formula, symmetry, case, theory, remark, result
tetragonal NiAu2, I4/mmm, "Pd replacing Au, on 1 of 18 sublattice sites", N12, -, N(E) within ~0.4 eV of EF 1.312 states/eV per atom; maximum site-projected spin moment 0.008 μB
Zn2SiO4, I-42d, "Be substituting for Si, 1 in 6", r2SCAN+rVV10, -, energy of substitution 5.98 eV
tetragonal BeHg3S4, I-42m, "(100) facet, slab thickness = 5.6 Å", r2SCAN+D3(BJ), -, calculated direct band gap 1.303 eV
tetragonal KNaHgTe2, I-4m2, "neutral Te-on-Hg antisite, periodic cell with 25 atoms", r2SCAN, -, average outward movement of the atoms coordinating the defect site 0.036 Å; max. displacement of host atoms 0.788 Å
tetragonal Pd5CuBi, P4/mmm, -, PBEsol, -, N(E) within ~0.4 eV of EF 0.741 states/eV per atom
monoclinic SrCaAuN, P21/m, "Ba replacing Ca, on 1 of 8 sublattice sites", r2SCAN, -, energy of substitution 1.15 eV
rhombohedral ordered ZnS0.125Se0.875, R3m, "neutral vacant Zn site (site 6 of 8), relative to the pure elements, supercell of 48 atoms", r2SCAN+rVV10, doubtful: it includes the strain energy of another functional's geometry, defect formation energy 3.82 eV
triclinic HfTi4N, P-1, "Fe replacing Ti (14-fold site), on 1 of 24 sublattice sites", PBEsol, -, N(E) within ~0.4 eV of EF 0.979 states/eV per atom; spin polarization near the Fermi level -0.08 %
trigonal ZrNiAuAl, P-3m1, -, SevenNet-0 (machine-learned potential), -, V/N 17.0 Å³/atom
tetragonal Y2GaSi2, P4/mbm, "neutral H interstitial, relative to the pure elements, supercell of 30 atoms", PBEsol, -, defect formation energy 0.12 eV
trigonal Ru3RhPt, P3m1, "Pd replacing Rh (next to 6 Rh and 6 Ru), with 16.7% palladium", PBEsol, -, N(E) within ~0.4 eV of EF 1.077 states/eV per atom
K2MgSnTe4, I-42m, "neutral K vacancy, 32-atom cell", HSE06, -, calculated width of the largest electronic gap close to EF 1.484 eV; maximum site-projected spin moment 0.055 μB
rhombohedral Hf2PSe, R3m, "(11-20) facet, slab thickness = 5.4 Å", HSE06, -, N(E) within ~0.2 eV of EF 0.290 states/eV per atom
Li2CdSiSeS2Te, P1, -, r2SCAN, -, calculated Eg 2.18 eV
tetragonal Sc4CNO2, I4/mmm, "(100) facet, slab thickness = 9.0 Å", r2SCAN, -, calculated Eg 0.00 eV
tetragonal AuCu2, I4/mmm, -, PBEsol+D3(BJ), -, N(E) within ~0.4 eV of EF 0.299 states/eV per atom
Mn2IrN, P-6m2, "Zn substituting for Mn, 1 in 18", r2SCAN, doubtful, spin polarization near the Fermi level 9.41 %; maximum site-projected spin moment 3.485 μB
monoclinic ordered Cd0.75Hg0.25Sn0.5Si0.5P2, C2, -, PET-MAD-S 1.6 (machine-learned potential), -, V/N 23.4 Å³/atom
orthorhombic YAgSe2, P212121, "(001) facet, slab thickness = 6.8 Å", HSE06, -, ionization energy 6.88 eV
BaFe2H6, -, "film, in (10-11) orientation,, thickness t ≈ 9 Å (ordered-cell indices)", optPBE-vdW, -, calculated Eg 0.00 eV
Ni, Fm-3m, "Cr substituting for Ni, 1 in 27", HSE06, "doubtful: the cells may be in different spin or electronic states, so their differences needn't come from the stated change", N(E) within ~0.4 eV of EF 0.286 states/eV per atom; spin polarization near the Fermi level -11.23 %; total magnetic moment per cell 26.37 μB; maximum site-projected spin moment 3.227 μB
rhombohedral SnHgSe2, R3m, -, rVV10, -, lowest q = 0 optical phonon frequency ν_opt (minus sign if imaginary) 20.79 cm^-1
Sr2PdCuAs4, Amm2, "(010) surface, 11.0 Å film", r2SCAN, -, surface energy 0.87 J/m^2
3R β-CuCNS, -, "Ti replacing Cu, on 1 of 16 sublattice sites", PBEsol+SOC, -, total magnetic moment per cell 3.001 μB; maximum site-projected spin moment 1.650 μB; largest orbital moment magnitude on any atom 0.038 μB